Compound; Space group; Case; Functional; Remark; Result
titanium monosilicide; Pnma; antimony replacing titanium, Δμi ≤ 0 and vacancy E_f ≥ 0 as the only bounds on the rich limits, no limits from other compounds; optB86b-vdW on r2SCAN geometries; not checked against measurements; "dissolution energy of Sb from bulk Sb (Ti-rich) 4.92 eV; dissolution energy of Sb from bulk Sb (Si-rich) 3.38 eV"
RuTi; Pm-3m; scandium replacing ruthenium; PBEsol on r2SCAN geometries; "not checked against measurements; may not be converged with the cell's size"; solution energy of Sc relative to bulk Sc and bulk Ru 2.52 eV
excess Rh atom in non-crystalline Si2N2O; -; total charge -1, EF halfway between the band edges, sample mean over cells with the metal at each cell's lowest-energy site; HSE06 on r2SCAN geometries; "not checked against measurements; a learned potential made the glass"; solution energy (atomic Rh reference) -2.79 eV
zirconium diboride; P6/mmm; germanium replacing boron, Δμi ≤ 0 and vacancy E_f ≥ 0 as the only bounds on the rich limits, no limits from other compounds; optB86b-vdW on r2SCAN geometries; "not checked against measurements; may not be converged with the cell's size"; "dissolution energy of Ge from bulk Ge (Zr-rich) 1.62 eV; dissolution energy of Ge from bulk Ge (B-rich) 3.20 eV"
divanadium nitride; P-31m; rhodium replacing vanadium; r2SCAN; not checked against measurements; solution energy of Rh relative to bulk Rh and bulk V 2.33 eV
niobium nitride; P-6m2; gold in an interstitial position; RPBE on r2SCAN geometries; "not checked against measurements; it pushes an atom of N off its site"; E_sol(Au) vs. bulk Au 12.45 eV
iridium oxide; P42/mnm; zirconium replacing iridium; optB86b-vdW on r2SCAN geometries; not checked against measurements; solution energy of Zr relative to bulk Zr and bulk Ir -6.83 eV
vanadium nitride; P-6m2; tin replacing vanadium, Δμi ≤ 0 and vacancy E_f ≥ 0 as the only bounds on the rich limits, no limits from other compounds; PBEsol on r2SCAN geometries; not checked against measurements; "dissolution energy of Sn from bulk Sn (V-rich) 6.76 eV; dissolution energy of Sn from bulk Sn (N-rich) 4.00 eV"
Ru2Al3; I4/mmm; tantalum replacing aluminum, lowest-energy inequivalent site, rich limits bounded by the elemental phases or spontaneous vacancy formation, competing compounds not considered; optB86b-vdW on r2SCAN geometries; not checked against measurements; "dissolution energy of Ta from bulk Ta (Ru-rich) -1.26 eV; dissolution energy of Ta from bulk Ta (Al-rich) -0.14 eV"
interstitial W in a-SiN:H with 20 at.% H; -; total charge +1, EF halfway between the band edges, sample mean over cells with the metal at each cell's lowest-energy site; HSE06 on r2SCAN geometries; "not checked against measurements; the glass is a bond-switching model"; solution energy (atomic W reference) -4.82 eV
titanium disilicide; Fddd; potassium replacing silicon; r2SCAN; not checked against measurements; solution energy of K relative to bulk K and bulk Si 5.49 eV
niobium trialuminide; I4/mmm; calcium replacing aluminum, most stable of the symmetry-inequivalent sites; r2SCAN; not checked against measurements; solution energy of Ca relative to bulk Ca and bulk Al 2.64 eV
excess Mo atom in non-crystalline ZrSiO4; -; total charge +5, EF halfway between the band edges, sample mean over cells with the metal at each cell's lowest-energy site; HSE06 on r2SCAN geometries; "not checked against measurements; a learned potential made the glass"; solution energy (atomic Mo reference) -3.94 eV
Ta4N5; I4/m; zinc replacing tantalum, Δμi ≤ 0 and vacancy E_f ≥ 0 as the only bounds on the rich limits, no limits from other compounds; r2SCAN; not checked against measurements; "dissolution energy of Zn from bulk Zn (Ta-rich) 2.59 eV; dissolution energy of Zn from bulk Zn (N-rich) 0.63 eV"
excess Rh atom in non-crystalline In2O3; -; total charge +3, EF halfway between the band edges, sample mean over cells with the metal at each cell's lowest-energy site; r2SCAN; "not checked against measurements; a learned potential made the glass; charge or spin leaves the guest in some cells"; "incorporation energy with respect to bulk Rh -1.56 eV; solution energy (atomic Rh reference) -6.97 eV"
excess Ir atom in non-crystalline Si4O5N2; -; total charge +3, EF halfway between the band edges, sample mean over cells with the metal at each cell's lowest-energy site; r2SCAN; "not checked against measurements; a learned potential made the glass"; "incorporation energy with respect to bulk Ir 9.14 eV; solution energy (atomic Ir reference) 2.03 eV"
a-GeO2; -; one NH3 molecule, deepest energy well in a single cell, centered 2.35 Å from the closest atom of the undisturbed matrix, with a closest contact of 2.09 Å between N and Ge; PBE0-D3(BJ) on r2SCAN+rVV10 geometries; "not checked against measurements; a learned potential made the glass"; E_sol (vs. free gas, < 0 if bound) -1.10 eV
amorphous HfAl2O5; -; one H2 molecule, at one cell's lowest site, centred 2.27 Å from the nearest atom of the undisturbed glass, closest contact H to O 2.03 Å; PBE0-D3(BJ) on r2SCAN+rVV10 geometries; "not checked against measurements; a learned potential made the glass; for the intact gas, which may also react with the glass"; E_sol (vs. free gas, < 0 if bound) 0.17 eV
titanium silicon carbide; P63/mmc; beryllium replacing silicon; RPBE on r2SCAN geometries; not checked against measurements; solution energy of Be relative to bulk Be and bulk Si 1.15 eV
Nb4N3; I4/mmm; titanium in an interstitial position; RPBE on r2SCAN geometries; not checked against measurements; E_sol(Ti) vs. bulk Ti 5.46 eV
tungsten carbide; P-6m2; germanium replacing tungsten; RPBE on r2SCAN geometries; not checked against measurements; solution energy of Ge relative to bulk Ge and bulk W 5.35 eV
an extra Rh atom in amorphous GeS2; -; charge 0, mean over cells' lowest sites; r2SCAN+rVV10 on r2SCAN geometries; "not checked against measurements; a learned potential made the glass; the guest binds to a flaw of the glass in some cells; the glass settled further in some cells"; "incorporation energy with respect to bulk Rh -0.18 eV; solution energy (atomic Rh reference) -5.97 eV"
organosilicate glass (SiCOH) with CH3/Si = 1 (Si22C22O33H66 model); -; one NO molecule, deepest energy well in a single cell, centered 1.07 Å from the closest atom of the undisturbed matrix, with a closest contact of 2.72 Å between O and H; r2SCAN+rVV10; "not checked against measurements; the glass is a bond-switching model; the search can miss sites where the gas takes an electron or reacts"; "E_sol (vs. free gas, < 0 if bound) -0.28 eV; zero-point energy (ZPE) contribution to the energy of solution 0.03 eV"
rhenium; P63/mmc; substitutional antimony impurity; r2SCAN; not checked against measurements; E_sol(Sb) vs. bulk Sb 1.44 eV